PBE predicts that the (11-20) surface of SnGe2Se2Te (space group P3m1) (8.3 Å film) has a ⟨dNN⟩ of 2.677 Å, a slab thickness between the outermost nuclei of 6.528 Å and a smallest interatomic separation of 2.555 Å.

PBEsol predicts that ordered LiBa0.5Ca0.5H3 (space group Fm-3m, cubic) has a formation energy per atom of -0.5 eV per atom.